Q: What does r2SCAN+rVV10 give for BaB$_{2}$Se$_{4}$ in Cc?
A: The minimum boron–selenium bond distance d$_{min}$ is 1.92 Å and the minimum barium–selenium bond distance d$_{min}$ is 3.35 Å.

Q: What does r2SCAN+rVV10 give for portlandite (CaO$_{2}$H$_{2}$)?
A: The minimum oxygen–hydrogen bond distance d$_{min}$ is 0.96 Å and the minimum calcium–oxygen bond distance d$_{min}$ is 2.36 Å.

Task: estimate the r²SCAN result for Cu$_{3}$AsSeS$_{3}$ in Cm.
Answer: minimum copper–sulfur bond distance d$_{min}$ 2.26 Å, minimum arsenic–sulfur bond distance d$_{min}$ 2.27 Å and minimum arsenic–selenium bond distance d$_{min}$ 2.40 Å

Q: What does r²SCAN give for B2 NiAl in Pm-3m?
A: The minimum nickel–aluminum bond distance d$_{min}$ is 2.48 Å.

Q: What does r²SCAN give for Mo$_{2}$NdTlO$_{8}$ in P4/nnc?
A: The minimum molybdenum–oxygen bond distance d$_{min}$ is 1.77 Å, the minimum neodymium–oxygen bond distance d$_{min}$ is 2.46 Å and the minimum thallium–oxygen bond distance d$_{min}$ is 3.02 Å.

Task: estimate the r²SCAN result for Zr2TlC in P63/mmc.
Answer: minimum zirconium–carbon bond distance d$_{min}$ 2.31 Å and minimum zirconium–thallium bond distance d$_{min}$ 3.19 Å

Q: What does r²SCAN give for Nb$_{2}$MgO$_{4}$ in Pbcm?
A: The minimum magnesium–oxygen bond distance d$_{min}$ is 2.07 Å and the minimum niobium–oxygen bond distance d$_{min}$ is 2.07 Å.

Q: What does r²SCAN give for CaGe$_{4}$O$_{9}$ in C2?
A: The minimum germanium–oxygen bond distance d$_{min}$ is 1.74 Å and the minimum calcium–oxygen bond distance d$_{min}$ is 2.39 Å.

Q: What does r²SCAN give for Ge$_{5}$SeS$_{4}$ in C2/m?
A: The minimum germanium–sulfur bond distance d$_{min}$ is 2.58 Å and the minimum germanium–selenium bond distance d$_{min}$ is 2.76 Å.

Task: estimate the r²SCAN result for NiWP$_{2}$ in P6$_{3}$/mmc.
Answer: minimum nickel–phosphorus bond distance d$_{min}$ 2.30 Å and minimum tungsten–phosphorus bond distance d$_{min}$ 2.46 Å

Q: What does r²SCAN give for MoCaSr$_{2}$O$_{6}$ in Fm$\bar{3}$m?
A: The minimum molybdenum–oxygen bond distance d$_{min}$ is 1.91 Å, the minimum calcium–oxygen bond distance d$_{min}$ is 2.22 Å and the minimum strontium–oxygen bond distance d$_{min}$ is 2.92 Å.

Q: What does r2SCAN+rVV10 give for ZnHgTe$_{2}$ in P$\bar{4}$m2?
A: The minimum zinc–tellurium bond distance d$_{min}$ is 2.65 Å and the minimum mercury–tellurium bond distance d$_{min}$ is 2.81 Å.

Task: estimate the r²SCAN result for SrGeF6 in R-3.
Answer: minimum germanium–fluorine bond distance d$_{min}$ 1.80 Å and minimum strontium–fluorine bond distance d$_{min}$ 2.44 Å

Task: estimate the r²SCAN result for CdBeS2 in I-42d.
Answer: minimum beryllium–sulfur bond distance d$_{min}$ 2.13 Å and minimum cadmium–sulfur bond distance d$_{min}$ 2.54 Å

Q: What does r2SCAN+U give for V$_{4}$CaO$_{8}$ in Cm?
A: The minimum vanadium–oxygen bond distance d$_{min}$ is 1.80 Å and the minimum calcium–oxygen bond distance d$_{min}$ is 2.33 Å.

Task: estimate the r2SCAN+rVV10 result for InSbS3 in C2/m.
Answer: minimum antimony–sulfur bond distance d$_{min}$ 2.52 Å and minimum indium–sulfur bond distance d$_{min}$ 2.54 Å